Calculated properties

We ran transition-state theory on r2SCAN+rVV10 on the reaction O-H* + MoCl5 → O-MoCl4* + HCl at a full inhibitor layer of 3-hexyne (bound by hexyne + H* → C6H11*; 2.5 per nm²) on a-HfO2 with an OH site density of 6.7 sites/nm² (1.19 nm² slab cell, gas phase at 10 Pa) (remark: not checked against measurements; an unconfirmed saddle; one patch of a glass that a learned potential made; the adsorbed precursor is ionized, so this holds only at about one per cell; with estimated vibrations) and found that its Arrhenius activation energy of the reaction from the adsorbed state (400 °C) is 0.81 eV, its log10 of the prefactor of the reaction from the adsorbed state in s⁻¹ (400 °C) is 11.8 and its log10 of the rate constant of the reaction from the adsorbed state in s⁻¹ (400 °C) is 5.8.
We ran transition-state theory on r2SCAN+rVV10 on the reaction Ru(EtCp)2 → C14H17Ru* + H* (by C-H scission; Ru(EtCp)2 = bis(ethylcyclopentadienyl)ruthenium) at a full inhibitor layer of 1-hexyne (bound by BuCCH → C6H9* + ½ H2; 6.3 per nm²) on bare (0001) face of ruthenium (1.57 nm² slab cell, gas phase at 10 Pa) (remark: not checked against measurements; a surface atom is drawn up, over an unknown barrier; from a constrained structure, not a true saddle; with estimated vibrations) and found that its Arrhenius activation energy of the reaction from the adsorbed state (250 °C) is 5.28 eV, its log10 of the prefactor of the reaction from the adsorbed state in s⁻¹ (250 °C) is 12.8, its log10 of the rate constant of the reaction from the adsorbed state in s⁻¹ (250 °C) is -38.1 and its log10 of the reaction probability per collision (250 °C) is -51.7.
When the reaction O-H* + HfCl4 → O-HfCl3* + HCl at a full inhibitor layer of trimethoxy(propyl)silane (bound by Si(nPr)(OMe)3 + H* → SiC5H13O2* + CH4O; 1.6 per nm²), less one molecule per cell, on a-Ta2O5 with an OH site density of 4.7 sites/nm² (1.27 nm² slab cell, gas phase at 10 Pa) is calculated with transition-state theory on optB88-vdW//r2SCAN+rVV10 (remark: not checked against measurements; one patch of a glass that a learned potential made; the slab has a lower form; with estimated vibrations), the Arrhenius activation energy of the reaction from the adsorbed state (250 °C) is 0.55 eV, the log10 of the rate constant of the reaction from the adsorbed state in s⁻¹ (250 °C) is 7.9 and the log10 of the reaction probability per collision (250 °C) is 0.0.
When the reaction O-H* + RuCpEt(CO)2 → O-Ru(C5H5)(CO)2* + C2H6 (RuCpEt(CO)2 = dicarbonyl(cyclopentadienyl)(ethyl)ruthenium) on beta-Si3N4 (0001) with 6.0 OH and 6.0 NH groups per nm² (1.50 nm² slab cell, gas phase at 10 Pa) is calculated with transition-state theory on HSE06-D3(BJ)//r2SCAN+rVV10 (remark: r2SCAN+rVV10 missed its lab check on sticking probabilities; the slab has a lower form), the Arrhenius activation energy of the reaction from the adsorbed state (250 °C) is 1.23 eV, the log10 of the rate constant of the reaction from the adsorbed state in s⁻¹ (250 °C) is 0.6, the log10 of the reverse rate constant in s⁻¹ (250 °C) is -5.0 and the log10 of the reaction probability per collision (250 °C) is -11.2.
We ran transition-state theory on ωB97M-V//r2SCAN+rVV10 on the reaction O-H* + SiMe3Cl → O-SiMe3* + HCl (SiMe3Cl = chlorotrimethylsilane) on a-Al2O3 with an OH site density of 7.2 sites/nm² (1.11 nm² slab cell, gas phase at 10 Pa) (remark: r2SCAN+rVV10 missed its lab check on sticking probabilities; a lower path may exist; one patch of a glass that a learned potential made; other bonds change too; the slab has a lower form) and found that its Arrhenius activation energy of the reaction from the adsorbed state (250 °C) is 0.54 eV, its log10 of the rate constant of the reaction from the adsorbed state in s⁻¹ (250 °C) is 5.7, its log10 of the reverse rate constant in s⁻¹ (250 °C) is 5.8 and its log10 of the reaction probability per collision (250 °C) is -4.6.
When the reaction Ru(acac)2(CO)2 → Ru(acac)2(CO)* + CO (Ru(acac)2(CO)2 = bis(acetylacetonato)dicarbonylruthenium) at a full inhibitor layer of (dimethylamino)trimethylsilane (bound by SiMe3(NMe2) + H* → SiC3H9* + C2H7N; 2.8 per nm²) on a-SiO2 with an OH site density of 4.1 sites/nm² (1.45 nm² slab cell, gas phase at 10 Pa) is calculated with transition-state theory on HSE06-D3(BJ)//r2SCAN+rVV10 (remark: not checked against measurements; a higher saddle may lie on the way; from a constrained structure, not a true saddle; one patch of a glass that a learned potential made; the slab has a lower form; with estimated vibrations), the Arrhenius activation energy of the reaction from the adsorbed state (250 °C) is 3.06 eV, the log10 of the rate constant of the reaction from the adsorbed state in s⁻¹ (250 °C) is -18.4, the log10 of the reverse rate constant in s⁻¹ (250 °C) is 10.7 and the log10 of the reaction probability per collision (250 °C) is -29.6.
When the reaction O-H* + Ru(tmm)(CO)3 → O-Ru(CO)3(tmm·H)* (Ru(tmm)(CO)3 = tricarbonyl(trimethylenemethane)ruthenium) at a full inhibitor layer of bis(dimethylamino)dimethylsilane (bound by SiMe2(NMe2)2 + H* → SiC4H12N* + C2H7N; 2.0 per nm²), less one molecule per cell, on a-TiO2 with an OH site density of 4.1 sites/nm² (1.46 nm² slab cell, gas phase at 10 Pa) is calculated with transition-state theory on optB88-vdW//r2SCAN+rVV10 (remark: not checked against measurements; one patch of a glass that a learned potential made; with estimated vibrations), the Arrhenius activation energy of the reaction from the adsorbed state (250 °C) is 1.07 eV, the log10 of the rate constant of the reaction from the adsorbed state in s⁻¹ (250 °C) is 2.5, the log10 of the reverse rate constant in s⁻¹ (250 °C) is 2.7 and the log10 of the forward rate per site in s⁻¹, ignoring the reverse reaction (250 °C) is -2.9.
We ran transition-state theory on optB88-vdW//r2SCAN+rVV10 on the reaction [C6H3N3]H* + RuO4 → [C6H3N3]ORuO2(OH)* at a full inhibitor layer of benzotriazole (bound by benzotriazole → C6H4N3* + ½ H2; 4.7 per nm²) on bare (111) face of copper (1.48 nm² slab cell, gas phase at 10 Pa) (remark: not checked against measurements; from a constrained structure, not a true saddle; the adsorbed precursor is ionized, so this holds only at about one per cell; with estimated vibrations) and found that its Arrhenius activation energy of the reaction from the adsorbed state (250 °C) is 0.82 eV and its log10 of the rate constant of the reaction from the adsorbed state in s⁻¹ (250 °C) is 4.4.